Within DFT-r2SCAN, stannite Cu$_{2}$SiTe$_{4}$Zn (space group I$\bar{4}$2m) ((110) biaxial strain, ε = +3%) is found to have an elastic strain energy of 15.67 meV/atom and an average in-plane normal stress (+ tensile, − compressive) of 3.075 GPa.
Within DFT-PBEsol, Pb$_{4}$Se$_{2}$SnTe$_{3}$ (space group R$\bar{3}$m) (+2.25% biaxial strain parallel to (0001), zero out-of-plane strain) is found to have an elastic strain energy of 9.842 meV/atom and an average in-plane normal stress (+ tensile, − compressive) of 2.191 GPa.
tetragonal zirconium oxide (shear strain of +1.5% between the [001] and [110] directions) was studied in PET-OMat-S (machine-learned potential), where its elastic strain energy equals 0.168 meV/atom and its shear stress component equals 0.293 GPa.
AlGaInSb$_{3}$ (space group Cm) (under uniaxial strain of +1.5% in the [001] direction) was studied in DFT-r2SCAN, where its elastic strain energy equals 1.200 meV/atom and its σ$_{uniaxial}$ (tensile > 0) equals 0.837 GPa.
Within vdW-DF3-opt1, La5Y3Sb8 (space group R-3m) (+2.25% biaxial strain in the (0001) plane) is found to have an elastic strain energy of 8.049 meV/atom and an average in-plane normal stress (+ tensile, − compressive) of 1.850 GPa.
Within PET-MAD-S 1.6 (machine-learned potential), Cd$_{2}$HgMg$_{2}$Te$_{5}$ (space group Cm) ((001) biaxial strain, ε = -1%) is found to have an elastic strain energy of 0.893 meV/atom and an average in-plane normal stress (+ tensile, − compressive) of -0.427 GPa.
Within MACE-MPA-0 (machine-learned potential), α-cristobalite germanium oxide (space group P4$_{1}$2$_{1}$2) (under uniaxial strain of -0.8% in the [110] direction) is found to have an elastic strain energy of 0.113 meV/atom and a σ$_{uniaxial}$ (tensile > 0) of -0.281 GPa.
Within DFT-r2SCAN, Cu$_{11}$Ir (space group P$\bar{6}$2m) (+3% biaxial strain parallel to (11$\bar{2}$0), zero out-of-plane strain) (remark: doubtful) is found to have an elastic strain energy of 21.94 meV/atom.
Mg$_{2}$O$_{6}$TiZr (space group R3) ((11$\bar{2}$0) biaxial strain, ε = +1%) was studied in SevenNet-0 (machine-learned potential), where its elastic strain energy equals 1.805 meV/atom and its average in-plane normal stress (+ tensile, − compressive) equals 2.538 GPa.
Within DFT-PBEsol, Cd$_{7}$Se$_{3}$Te$_{4}$ (space group R3m) (shear strain of +1.2% between the [1$\bar{1}$00] and [0001] directions) is found to have an elastic strain energy of 0.177 meV/atom and a shear stress component of 0.150 GPa.
InGa3Sb3As (space group R3m) (-3% uniaxial strain along [11-20], other dimensions held) was studied in PET-OMat-S (machine-learned potential), where its elastic strain energy equals 7.738 meV/atom and its σ$_{uniaxial}$ (tensile > 0) equals -2.814 GPa.
Within PET-OMAD-S (machine-learned potential), GaIn$_{2}$N$_{7}$Sc$_{4}$ (space group I4mm) (under uniaxial strain of +2.4% in the [001] direction) is found to have an elastic strain energy of 4.389 meV/atom and a σ$_{uniaxial}$ (tensile > 0) of 4.973 GPa.
Within SevenNet-l3i5 (machine-learned potential), Mo$_{3}$Nb$_{4}$V$_{2}$ (space group P$\bar{3}$m1) ((0001) biaxial strain, ε = -2%) is found to have an elastic strain energy of 6.544 meV/atom and an average in-plane normal stress (+ tensile, − compressive) of -3.303 GPa.
Ir2NiCu2Al5 (space group Cm) (+3% biaxial strain in the (010) plane) was studied in PET-OMAD-S (machine-learned potential), where its elastic strain energy equals 18.99 meV/atom and its average in-plane normal stress (+ tensile, − compressive) equals 6.779 GPa.
Within MACE-MPA-0+D3(BJ) (machine-learned potential), MgCu2SiS4 (space group Pmn21) (+1.5% biaxial strain in the (100) plane) is found to have an elastic strain energy of 2.781 meV/atom and an average in-plane normal stress (+ tensile, − compressive) of 1.608 GPa.
AuPt$_{9}$Sn$_{2}$ (space group P4/mmm) ((001) biaxial strain, ε = +1%) was studied in DFT-HSE06 (remark: doubtful), where its elastic strain energy equals 1.365 meV/atom.
Sn2SiGe2 (space group R3m) (+1.2% biaxial strain in the (0001) plane) was studied in GFN1-xTB (tight binding), where its elastic strain energy equals 2.154 meV/atom and its average in-plane normal stress (+ tensile, − compressive) equals 0.987 GPa.
aluminum diboride (AlB$_{2}$) (space group P6/mmm) (ε = +3% along [11$\bar{2}$0], all other strain components zero) was studied in SevenNet-0 (machine-learned potential), where its elastic strain energy equals 9.546 meV/atom and its σ$_{uniaxial}$ (tensile > 0) equals 11.97 GPa.
Within PET-MAD-S 1.6+D3(BJ) (machine-learned potential), monoclinic arsenic(III) telluride (under uniaxial strain of +1% in the [001] direction) is found to have an elastic strain energy of 0.224 meV/atom and a σ$_{uniaxial}$ (tensile > 0) of 0.241 GPa.
O$_{4}$Sr$_{2}$Ta (space group I4/mmm) (ε = +3% along [100], all other strain components zero) was studied in PET-MAD-S 1.6 (machine-learned potential), where its elastic strain energy equals 10.05 meV/atom and its σ$_{uniaxial}$ (tensile > 0) equals 7.079 GPa.
Within GFN1-xTB (tight binding), Co$_{2}$Ni$_{3}$Si$_{10}$ (space group Immm) (+2.4% biaxial strain parallel to (001), zero out-of-plane strain) is found to have an elastic strain energy of 12.39 meV/atom and an average in-plane normal stress (+ tensile, − compressive) of 5.329 GPa.
As$_{6}$GaIn$_{6}$Sb (space group R3m) ((0001) biaxial strain, ε = +1.2%) was studied in BEEF-vdW, where its elastic strain energy equals 2.440 meV/atom and its average in-plane normal stress (+ tensile, − compressive) equals 1.069 GPa.
Within PET-OMat-S (machine-learned potential), Pd$_{2}$Si$_{2}$TiZr (space group R3m) (+2.4% biaxial strain parallel to (11$\bar{2}$0), zero out-of-plane strain) is found to have an elastic strain energy of 19.37 meV/atom and an average in-plane normal stress (+ tensile, − compressive) of 6.914 GPa.
Within DFT-PBEsol, strontium metaniobate (SrNb$_{2}$O$_{6}$) (space group P$\bar{3}$1m) ((0001) biaxial strain, ε = -0.8%) is found to have an elastic strain energy of 1.847 meV/atom and an average in-plane normal stress (+ tensile, − compressive) of -2.428 GPa.